{"formula": "orthorhombic Ge2AsP3", "sg": "Pnma", "case": "temperature: 300, bands: hse06, carriers: holes, doping: 19", "xc": "AMSET without the carriers' screening of phonons (r²SCAN's bands fitted to HSE06's, with spin-orbit coupling)", "Fröhlich scattering rate for holes in the pristine material at 300 K [per ps]": 7.1, "thermoelectric power from AMSET for 10¹⁹ holes/cm³ at 300 K [uV/K]": 350}
{"formula": "rhombohedral LaInH6", "sg": "R-3", "case": "temperature: 300, bands: hse06, carriers: holes, doping: 19", "xc": "AMSET without the carriers' screening of phonons (r²SCAN's bands fitted to HSE06's, with spin-orbit coupling)", "Fröhlich scattering rate for holes in the pristine material at 300 K [per ps]": 8.0}
{"formula": "trigonal AlGeSbTe", "sg": "P3m1", "case": "temperature: 300, bands: hse06, carriers: holes, doping: 19", "xc": "AMSET without the carriers' screening of phonons (r²SCAN's bands fitted to HSE06's, with spin-orbit coupling)", "Fröhlich scattering rate for holes in the pristine material at 300 K [per ps]": 8.6, "thermoelectric power from AMSET for 10¹⁹ holes/cm³ at 300 K [uV/K]": 201}
{"formula": "TaHS2", "sg": "P63/mmc", "case": "temperature: 300, bands: hse06, carriers: holes, doping: 19", "xc": "AMSET (r²SCAN's bands fitted to HSE06's, with spin-orbit coupling)", "Fröhlich scattering rate for holes in the pristine material at 300 K [per ps]": 9.8, "thermoelectric power from AMSET for 10¹⁹ holes/cm³ at 300 K [uV/K]": 407}
{"formula": "orthorhombic CuBe2BS4", "sg": "Pmn21", "case": "temperature: 300, bands: hse06, carriers: holes, doping: 19", "xc": "AMSET (r²SCAN's bands fitted to HSE06's, with spin-orbit coupling)", "Fröhlich scattering rate for holes in the pristine material at 300 K [per ps]": 10.3, "thermoelectric power from AMSET for 10¹⁹ holes/cm³ at 300 K [uV/K]": 358}
{"formula": "rhombohedral BaTiO3", "sg": "R3m", "case": "temperature: 300, bands: hse06, carriers: holes, doping: 19", "xc": "AMSET (r²SCAN's bands fitted to HSE06's, with spin-orbit coupling)", "Fröhlich scattering rate for holes in the pristine material at 300 K [per ps]": 63.1}